{"compound": "Co2Sn3Pb", "space_group": "Fmm2", "method": "MS0", "V/N [A^3/atom]": 18.2}